amorphous Ga-Zn oxide (Ga:Zn = 5:1), Zn atom (neighbours O at 1.93, 1.93, 2.06 and 2.15 Å; nearest metal Ga at 3.09 Å; 2.27 Å from the defect) at an O vacancy (charge +2; the missing O was bonded to 3 Ga and 1 Zn; nearest metals Zn at 2.3 Å, Ga at 2.4 Å, Ga at 2.5 Å, Ga at 2.6 Å and Ga at 3.2 Å) by r2SCAN meta-GGA (remark: not checked against measurements; a learned potential made the glass; includes a lasting rearrangement of the glass; without the cell's charged background, about 0.2 eV higher per unit of positive charge; with the core hole its sign may differ) → initial-state contribution to the Zn 1s binding energy shift from the average over Zn atoms in the defect-free film 0.58 eV, initial-state ΔBE(Zn 1s) vs. the same atom without the defect 0.65 eV
amorphous ternary oxide containing gallium and zinc in a mole ratio of 1 to 5, Zn atom (bonded to 4 O; 3.60 Å from the defect) at an O vacancy (charge 0; the missing O was bonded to 1 Ga and 3 Zn; nearest metals Zn at 1.5 Å, Zn at 1.6 Å, Zn at 1.6 Å, Ga at 2.6 Å and Zn at 3.2 Å) by r2SCAN meta-GGA (remark: not checked against measurements; a learned potential made the glass; with the core hole its sign may differ) → initial-state contribution to the Zn 1s binding energy shift from the average over Zn atoms in the defect-free film -0.45 eV, initial-state ΔBE(Zn 1s) vs. the same atom without the defect -0.17 eV
amorphous ternary oxide containing indium and zinc in a mole ratio of 1 to 2, Zn atom (bonded to 4 O; 3.23 Å from the defect) at an O vacancy with one H 2.9 Å away (charge -1; as H on metal; the missing O was bonded to 4 Zn; the metals nearest to the vacant site are Zn at 1.5 Å, Zn at 1.6 Å, Zn at 1.8 Å, Zn at 2.3 Å and Zn at 3.2 Å) by r2SCAN meta-GGA (remark: not checked against measurements; a learned potential made the glass; it may ionize in a larger cell; metals trap two of the electrons, and in HSE06 such forms are almost never as stable as charge +1; without the cell's charged background, about 0.2 eV higher per unit of positive charge; with the core hole its sign may differ) → initial-state contribution to the Zn 1s binding energy shift from the average over Zn atoms in the defect-free film 0.19 eV, initial-state ΔBE(Zn 1s) vs. the same atom without the defect -0.04 eV
amorphous ternary oxide containing indium and zinc in a mole ratio of 1 to 3, Zn atom (bonded to 4 O; 2.76 Å from the defect) at an O vacancy holding one H (charge -1; as H on metal; the missing O was bonded to 2 In and 2 Zn; nearest metals Zn at 1.9 Å, In at 1.9 Å, Zn at 2.1 Å, In at 2.4 Å and Zn at 2.7 Å) by r2SCAN meta-GGA (remark: not checked against measurements; a learned potential made the glass; it may ionize in a larger cell; metals trap two of the electrons, and in HSE06 such forms are almost never as stable as charge +1; without the cell's charged background, about 0.2 eV higher per unit of positive charge; with the core hole its sign may differ) → initial-state contribution to the Zn 1s binding energy shift from the average over Zn atoms in the defect-free film -0.07 eV, initial-state ΔBE(Zn 1s) vs. the same atom without the defect -0.04 eV
amorphous In-Zn oxide (In:Zn = 1:5), Zn atom (bonded to 5 O; 3.72 Å from the defect) at interstitial H (charge -1; as H on metal; nearest metals Zn at 1.6 Å, Zn at 1.8 Å, Zn at 2.2 Å, Zn at 3.3 Å and Zn at 3.3 Å) by r2SCAN meta-GGA (remark: not checked against measurements; a learned potential made the glass; usually not the lowest form at this charge; includes a lasting rearrangement of the glass; without the cell's charged background, about 0.2 eV higher per unit of positive charge; with the core hole its sign may differ) → initial-state contribution to the Zn 1s binding energy shift from the average over Zn atoms in the defect-free film -0.05 eV, initial-state ΔBE(Zn 1s) vs. the same atom without the defect 0.04 eV
amorphous In-Ga-Zn oxide (In:Ga:Zn = 1:3:6), Zn atom (bonded to 5 O; to 4 O without the defect; 3.44 Å from the defect) at an O vacancy (charge +2; the missing O was bonded to 1 In and 3 Zn; nearest metals Zn at 2.0 Å, Zn at 2.0 Å, In at 2.4 Å, Zn at 2.5 Å and Zn at 2.9 Å) by r2SCAN meta-GGA (remark: not checked against measurements; a learned potential made the glass; without the cell's charged background, about 0.2 eV higher per unit of positive charge; with the core hole its sign may differ) → initial-state contribution to the Zn 1s binding energy shift from the average over Zn atoms in the defect-free film -0.03 eV, initial-state ΔBE(Zn 1s) vs. the same atom without the defect -0.12 eV
amorphous InGaZnO_x (In/Ga/Zn molar ratio 1/2/1), Zn atom (neighbours O at 1.90, 1.93 and 1.94 Å; H at 1.62 Å; nearest metal Zn at 3.05 Å; 1.62 Å from the defect) at an O vacancy holding two H (charge 0; as two H on metals; the missing O was bonded to 2 In, 1 Ga and 1 Zn; nearest metals Zn at 2.1 Å, In at 2.2 Å, Ga at 2.3 Å, In at 2.4 Å and In at 3.3 Å) by r2SCAN meta-GGA (remark: not checked against measurements; a learned potential made the glass; with the core hole its sign may differ) → initial-state contribution to the Zn 1s binding energy shift from the average over Zn atoms in the defect-free film 0.12 eV, initial-state ΔBE(Zn 1s) vs. the same atom without the defect 0.27 eV
amorphous In-Ga-Zn oxide (In:Ga:Zn = 2:1:3), Zn atom (neighbours O at 1.81, 1.86 and 2.01 Å; nearest metal In at 2.82 Å; 2.73 Å from the defect) at an O vacancy (charge +2; the missing O was bonded to 1 Ga and 2 Zn; nearest metals Zn at 2.0 Å, Ga at 2.4 Å, Zn at 2.7 Å, Zn at 2.8 Å and Ga at 3.3 Å) by r2SCAN meta-GGA (remark: not checked against measurements; a learned potential made the glass; includes a lasting rearrangement of the glass; without the cell's charged background, about 0.2 eV higher per unit of positive charge; with the core hole its sign may differ) → initial-state contribution to the Zn 1s binding energy shift from the average over Zn atoms in the defect-free film 0.73 eV, initial-state ΔBE(Zn 1s) vs. the same atom without the defect 1.10 eV
amorphous InGaZnO_x (In/Ga/Zn molar ratio 1/3/2), Zn atom (bonded to 3 O and 1 H; to 4 O without the defect; 1.82 Å from the defect) at an O vacancy with one H 2.2 Å away (charge -1; as H on metal; the missing O was bonded to 3 Ga; the metals nearest to the vacant site are Ga at 1.6 Å, Ga at 1.6 Å, Ga at 2.5 Å, Ga at 3.2 Å and Ga at 3.3 Å) by r2SCAN meta-GGA (remark: not checked against measurements; a learned potential made the glass; metals trap two of the electrons, and in HSE06 such forms are almost never as stable as charge +1; without the cell's charged background, about 0.2 eV higher per unit of positive charge; with the core hole its sign may differ) → initial-state contribution to the Zn 1s binding energy shift from the average over Zn atoms in the defect-free film -0.04 eV, initial-state ΔBE(Zn 1s) vs. the same atom without the defect 0.38 eV
amorphous ternary oxide containing gallium and zinc in a mole ratio of 1 to 2, Zn atom (with a share of the trapped electrons; neighbours O at 1.94, 2.00 and 2.09 Å; nearest metal Ga at 2.40 Å; 4.02 Å from the defect) at interstitial H (charge -1; as a hydroxyl; nearest metals Zn at 2.2 Å, Zn at 2.4 Å, Zn at 2.5 Å, Zn at 2.6 Å and Zn at 2.7 Å) by r2SCAN meta-GGA (remark: not checked against measurements; a learned potential made the glass; metals trap two of the electrons, and in HSE06 such forms are almost never as stable as charge +1; includes a lasting rearrangement of the glass; without the cell's charged background, about 0.2 eV higher per unit of positive charge; with the core hole its sign may differ) → initial-state contribution to the Zn 1s binding energy shift from the average over Zn atoms in the defect-free film 0.18 eV, initial-state ΔBE(Zn 1s) vs. the same atom without the defect 0.42 eV
amorphous In-Zn oxide (In:Zn = 2:1), Zn atom (bonded to 4 O; 2.83 Å from the defect) at an O vacancy (charge +2; the missing O was bonded to 3 In; nearest metals In at 2.4 Å, In at 2.5 Å, Zn at 2.8 Å, In at 3.2 Å and In at 3.4 Å) by r2SCAN meta-GGA (remark: not checked against measurements; a learned potential made the glass; without the cell's charged background, about 0.2 eV higher per unit of positive charge; with the core hole its sign may differ) → initial-state contribution to the Zn 1s binding energy shift from the average over Zn atoms in the defect-free film 0.29 eV, initial-state ΔBE(Zn 1s) vs. the same atom without the defect 0.17 eV
amorphous InGaZnO_x (In/Ga/Zn molar ratio 1/1/4), Zn atom (bonded to 3 O and 1 H; to 4 O without the defect; 1.66 Å from the defect) at an O vacancy holding one H (charge +1; as H on metal; the missing O was bonded to 1 In and 2 Zn; nearest metals Zn at 1.7 Å, Zn at 1.7 Å, Zn at 2.8 Å, In at 3.0 Å and In at 3.3 Å) by r2SCAN meta-GGA (remark: not checked against measurements; a learned potential made the glass; includes a lasting rearrangement of the glass; without the cell's charged background, about 0.2 eV higher per unit of positive charge; with the core hole its sign may differ) → initial-state contribution to the Zn 1s binding energy shift from the average over Zn atoms in the defect-free film 0.48 eV, initial-state ΔBE(Zn 1s) vs. the same atom without the defect 0.59 eV
amorphous InGaZnO_x (In/Ga/Zn molar ratio 1/1/2), Zn atom (bonded to 4 O; 3.07 Å from the defect) at an O vacancy (charge 0; the missing O was bonded to 2 Ga and 1 Zn; nearest metals Zn at 1.5 Å, Ga at 1.8 Å, Ga at 2.1 Å, Zn at 3.1 Å and Zn at 3.3 Å) by r2SCAN meta-GGA (remark: not checked against measurements; a learned potential made the glass; includes a lasting rearrangement of the glass; with the core hole its sign may differ) → initial-state contribution to the Zn 1s binding energy shift from the average over Zn atoms in the defect-free film -0.12 eV, initial-state ΔBE(Zn 1s) vs. the same atom without the defect 0.00 eV
amorphous In-Ga-Zn oxide (In:Ga:Zn = 1:4:1), Zn atom (bonded to 4 O; 3.74 Å from the defect) at an O vacancy with one H 3.1 Å away (charge -1; as H on metal; the missing O was bonded to 3 Ga; the metals nearest to the vacant site are Ga at 1.6 Å, Ga at 2.3 Å, Ga at 2.6 Å, Ga at 3.0 Å and Zn at 3.2 Å) by r2SCAN meta-GGA (remark: not checked against measurements; a learned potential made the glass; it may ionize in a larger cell; metals trap two of the electrons, and in HSE06 such forms are almost never as stable as charge +1; includes a lasting rearrangement of the glass; without the cell's charged background, about 0.2 eV higher per unit of positive charge; with the core hole its sign may differ) → initial-state contribution to the Zn 1s binding energy shift from the average over Zn atoms in the defect-free film -0.28 eV, initial-state ΔBE(Zn 1s) vs. the same atom without the defect -0.14 eV
amorphous ternary oxide containing indium and zinc in a mole ratio of 1 to 1, Zn atom (neighbours O at 1.82, 1.86 and 2.00 Å; nearest metal Zn at 2.81 Å; 2.62 Å from the defect) at an O vacancy (charge +2; the missing O was bonded to 1 In and 3 Zn; nearest metals In at 1.9 Å, Zn at 2.2 Å, Zn at 2.6 Å, Zn at 3.0 Å and Zn at 3.3 Å) by r2SCAN meta-GGA (remark: not checked against measurements; a learned potential made the glass; includes a lasting rearrangement of the glass; without the cell's charged background, about 0.2 eV higher per unit of positive charge; with the core hole its sign may differ) → initial-state contribution to the Zn 1s binding energy shift from the average over Zn atoms in the defect-free film 0.97 eV, initial-state ΔBE(Zn 1s) vs. the same atom without the defect 0.92 eV
amorphous InGaZnO_x (In/Ga/Zn molar ratio 2/3/1), Zn atom (bonded to 4 O; 1.46 Å from the defect) at an O vacancy with one H 3.9 Å away (charge -1; as H on metal; the missing O was bonded to 1 In, 2 Ga and 1 Zn; the metals nearest to the vacant site are Zn at 1.5 Å, Ga at 1.8 Å, Ga at 2.1 Å, Zn at 2.6 Å and In at 3.6 Å) by r2SCAN meta-GGA (remark: not checked against measurements; a learned potential made the glass; metals trap two of the electrons, and in HSE06 such forms are almost never as stable as charge +1; without the cell's charged background, about 0.2 eV higher per unit of positive charge; with the core hole its sign may differ) → initial-state contribution to the Zn 1s binding energy shift from the average over Zn atoms in the defect-free film 0.02 eV, initial-state ΔBE(Zn 1s) vs. the same atom without the defect -0.38 eV
amorphous InGaZnO_x (In/Ga/Zn molar ratio 5/1/6), Zn atom (neighbours O at 1.97, 2.00 and 2.15 Å; H at 1.60 Å; nearest metal Zn at 2.77 Å; 1.6 Å from the defect) at interstitial H (charge -1; as H on metal; nearest metals Zn at 1.6 Å, Zn at 1.7 Å, In at 3.1 Å, In at 3.4 Å and Zn at 3.4 Å) by r2SCAN meta-GGA (remark: not checked against measurements; a learned potential made the glass; usually not the lowest form at this charge; includes a lasting rearrangement of the glass; without the cell's charged background, about 0.2 eV higher per unit of positive charge; with the core hole its sign may differ) → initial-state contribution to the Zn 1s binding energy shift from the average over Zn atoms in the defect-free film 0.89 eV, initial-state ΔBE(Zn 1s) vs. the same atom without the defect 0.28 eV
amorphous InGaZnO_x (In/Ga/Zn molar ratio 10/1/1), Zn atom (bonded to 5 O; 3.86 Å from the defect) at an O vacancy holding one H (charge +1; as H on metal; the missing O was bonded to 3 In and 1 Ga; nearest metals Ga at 1.9 Å, In at 2.3 Å, In at 2.5 Å, In at 2.8 Å and In at 3.5 Å) by r2SCAN meta-GGA (remark: not checked against measurements; a learned potential made the glass; without the cell's charged background, about 0.2 eV higher per unit of positive charge; with the core hole its sign may differ) → initial-state contribution to the Zn 1s binding energy shift from the average over Zn atoms in the defect-free film 0.21 eV, initial-state ΔBE(Zn 1s) vs. the same atom without the defect 0.09 eV
a-InGaZnO4 cooled at a rate of 3 × 10¹² K/s, Zn atom (bonded to 4 O; 3.39 Å from the defect) at an O vacancy with one H 2.2 Å away (charge -1; as H on metal; the missing O was bonded to 1 In, 1 Ga and 2 Zn; the metals nearest to the vacant site are Ga at 1.7 Å, Zn at 1.8 Å, Zn at 2.3 Å, In at 2.4 Å and Zn at 2.9 Å) by r2SCAN meta-GGA (remark: not checked against measurements; a learned potential made the glass; metals trap two of the electrons, and in HSE06 such forms are almost never as stable as charge +1; without the cell's charged background, about 0.2 eV higher per unit of positive charge; with the core hole its sign may differ) → initial-state contribution to the Zn 1s binding energy shift from the average over Zn atoms in the defect-free film 0.57 eV, initial-state ΔBE(Zn 1s) vs. the same atom without the defect 0.36 eV
amorphous InGaZnO_x (In/Ga/Zn molar ratio 3/2/1), Zn atom (bonded to 4 O; 2.68 Å from the defect) at interstitial H (charge +1; as a hydroxyl; nearest metals Ga at 2.4 Å, Zn at 2.7 Å, In at 2.7 Å, Ga at 2.8 Å and In at 3.2 Å) by r2SCAN meta-GGA (remark: not checked against measurements; a learned potential made the glass; without the cell's charged background, about 0.2 eV higher per unit of positive charge; with the core hole its sign may differ) → initial-state contribution to the Zn 1s binding energy shift from the average over Zn atoms in the defect-free film 0.29 eV, initial-state ΔBE(Zn 1s) vs. the same atom without the defect 0.14 eV
amorphous InGaZnO_x (In/Ga/Zn molar ratio 2/1/2), Zn atom (bonded to 4 O; 3.85 Å from the defect) at an O vacancy holding one H (charge +1; as H on metal; the missing O was bonded to 2 In and 1 Zn; nearest metals In at 2.0 Å, Zn at 2.1 Å, In at 2.1 Å, Zn at 2.9 Å and Ga at 3.6 Å) by r2SCAN meta-GGA (remark: not checked against measurements; a learned potential made the glass; without the cell's charged background, about 0.2 eV higher per unit of positive charge; with the core hole its sign may differ) → initial-state contribution to the Zn 1s binding energy shift from the average over Zn atoms in the defect-free film 0.16 eV, initial-state ΔBE(Zn 1s) vs. the same atom without the defect 0.10 eV
amorphous InGaZnO_x (In/Ga/Zn molar ratio 3/1/1), Zn atom (bonded to 3 O; to 4 O without the defect; 1.44 Å from the defect) at an O vacancy (charge 0; the missing O was bonded to 2 In and 2 Zn; nearest metals Zn at 1.4 Å, Zn at 1.5 Å, In at 2.4 Å, In at 2.6 Å and Zn at 3.6 Å) by r2SCAN meta-GGA (remark: not checked against measurements; a learned potential made the glass; with the core hole its sign may differ) → initial-state contribution to the Zn 1s binding energy shift from the average over Zn atoms in the defect-free film 0.96 eV, initial-state ΔBE(Zn 1s) vs. the same atom without the defect 0.84 eV
amorphous Ga-Zn oxide (Ga:Zn = 1:1), Zn atom (bonded to 4 O; 3.10 Å from the defect) at interstitial H (charge -1; as H on metal; nearest metals Zn at 1.6 Å, Ga at 2.1 Å, Ga at 2.4 Å, Zn at 3.0 Å and Zn at 3.1 Å) by r2SCAN meta-GGA (remark: not checked against measurements; a learned potential made the glass; usually not the lowest form at this charge; without the cell's charged background, about 0.2 eV higher per unit of positive charge; with the core hole its sign may differ) → initial-state contribution to the Zn 1s binding energy shift from the average over Zn atoms in the defect-free film -0.09 eV, initial-state ΔBE(Zn 1s) vs. the same atom without the defect 0.00 eV
amorphous In-Ga-Zn oxide (In:Ga:Zn = 5:1:3), Zn atom (bonded to 4 O; 2.40 Å from the defect) at interstitial H (charge +1; as a hydroxyl; nearest metals Zn at 2.3 Å, Zn at 2.4 Å, Zn at 2.6 Å, In at 2.8 Å and Zn at 3.0 Å) by r2SCAN meta-GGA (remark: not checked against measurements; a learned potential made the glass; without the cell's charged background, about 0.2 eV higher per unit of positive charge; with the core hole its sign may differ) → initial-state contribution to the Zn 1s binding energy shift from the average over Zn atoms in the defect-free film -0.03 eV, initial-state ΔBE(Zn 1s) vs. the same atom without the defect 0.38 eV